compound & space group & functional & remark & energy relative to the rock-salt phase [meV/atom] \\
\hline
wurtzite ZnSe & P6$_{3}$mc, hexagonal & hybrid DFT (HSE06) & doubtful: it includes the strain energy of another functional's geometry & -326.1 \\